P-doped 3C-SiC (F-43m, 7.6×10²⁰ cm⁻³, 1.56% of Si sites substituted), neutral dopants on a regular lattice, r2SCAN cell of the dopant-free crystal, SOC off / TASK on r2SCAN geometries (remark: not checked against measurements) / number of free electrons per dopant: 1